DFT results

1. monoclinic hafnium oxide [P21/c, #14], silicon at the hafnium position, M_tot = 1 μ_B at q = +1, M_tot = 0 μ_B at q = 0: r2SCAN (remark: from an extrapolated curve; such values missed their lab check) lattice relaxation energy in charge state +1, starting from the relaxed structure of charge state 0 0.82 eV, Huang–Rhys factor on the q = +1 potential energy surface, starting from the q = 0 structure 25